DFT results

Crystal, Symmetry, Case, Method, Remark, Result, expt.
CaPdP, P63/mmc, -, DFT-r2SCAN, doubtful, resistivity from phonons at 300 K (along c) 332.5 μΩ cm, -
Ti2Hf, P-6m2, -, DFT-r2SCAN, doubtful: two programs disagree under PBEsol, resistivity from phonons at 300 K (along c) 59.48 μΩ cm, -
Sc4O2SbTe, P-6m2, -, DFT-r2SCAN, doubtful, resistivity from phonons at 300 K (along c) 309.3 μΩ cm; electron-phonon coupling constant λ 0.530, -
Pd3IrSc4, P4/mmm, -, DFT-r2SCAN, -, resistivity from phonons at 300 K (along c) 11.34 μΩ cm; electron-phonon coupling constant λ 0.260; electrons' mean free path at 300 K 9.530 nm, -
PtIrMg4Si2, P-6m2, at the lattice parameters of Mg4IrPtAl2, DFT-r2SCAN, doubtful, resistivity from phonons at 300 K (along c) 456.8 μΩ cm, -
Sr2NiCuP2, P-6m2, -, DFT-r2SCAN, doubtful, resistivity from phonons at 300 K (along c) 2417 μΩ cm, -
ZnMgBa, P4/nmm, -, DFT-r2SCAN, doubtful, resistivity from phonons at 300 K (along c) 145.7 μΩ cm, -
CuZnZr, P-6m2, at the lattice parameters of ZrAuCu, DFT-PBEsol, doubtful, resistivity from phonons at 300 K (along c) 22.92 μΩ cm; electron-phonon coupling constant λ 0.742, -
Al2VZr, P4/mmm, at the lattice parameters of TiVAl2, DFT-r2SCAN, -, resistivity from phonons at 300 K (along c) 17.29 μΩ cm; electron-phonon coupling constant λ 0.437; electrons' mean free path at 300 K 7.867 nm, -
W3Nb2C2N3, P-6m2, -, DFT-r2SCAN, doubtful, resistivity from phonons at 300 K (along c) 259.5 μΩ cm, -
VNbC, P4/nmm, -, DFT-PBEsol, doubtful, resistivity from phonons at 300 K (along c) 16.71 μΩ cm, -
CaZrB4, P6/mmm, -, DFT-r2SCAN, doubtful: two programs disagree under PBEsol, resistivity from phonons at 300 K (along c) 22.64 μΩ cm, -
VZrB4, P6/mmm, "superlattice, 1/1 stacking", DFT-PBEsol, -, resistivity from phonons at 300 K (along c) 10.67 μΩ cm; electron-phonon coupling constant λ 0.322; electrons' mean free path at 300 K 12.31 nm, -
Cu3Ti, P4/mmm, -, DFT-PBEsol, doubtful, resistivity from phonons at 300 K (along c) 20.36 μΩ cm, -
CaLaNi2As2, P-3m1, -, DFT-PBEsol, doubtful, resistivity from phonons at 300 K (along c) 456.0 μΩ cm, -
AlB2-type ScB2, P6/mmm, -, DFT-PBEsol, doubtful: two programs disagree under PBEsol, resistivity from phonons at 300 K (along c) 8.382 μΩ cm, resistivity 55 μΩ cm
Zr2Hf, P-6m2, -, DFT-PBEsol, doubtful: two programs disagree under PBEsol, resistivity from phonons at 300 K (along c) 45.69 μΩ cm; electron-phonon coupling constant λ 0.654, -
Al2MoW3C2, P3m1, at the lattice parameters of Nb3MoAl2C2, DFT-PBEsol, doubtful, resistivity from phonons at 300 K (along c) 105.9 μΩ cm, -
SrPdAs, P63/mmc, -, DFT-PBEsol, doubtful, resistivity from phonons at 300 K (along c) 440.1 μΩ cm; electron-phonon coupling constant λ 0.645, -
hcp Au, P6_3/mmc, relaxed from hcp, DFT-r2SCAN, -, resistivity from phonons at 300 K (along c) 3.680 μΩ cm; electrons' mean free path at 300 K 26.35 nm, Au (Fm-3m): resistivity 2.3 μΩ cm (298 K)
Zn2Au2MgBa, P-3m1, at the lattice parameters of BaMgAu2Al2, DFT-PBEsol, doubtful, resistivity from phonons at 300 K (along c) 128.2 μΩ cm, -
AlB2-type ZrB2, -, -, DFT-PBEsol, doubtful: two programs disagree under PBEsol, resistivity from phonons at 300 K (along c) 5.624 μΩ cm, resistivity 9.2 μΩ cm (298 K)
Y2NiMg, P4/mmm, -, DFT-r2SCAN, doubtful, resistivity from phonons at 300 K (along c) 37.07 μΩ cm, -
Ta3V2CN4, P3m1, -, DFT-PBEsol, doubtful, resistivity from phonons at 300 K (along c) 255.2 μΩ cm, -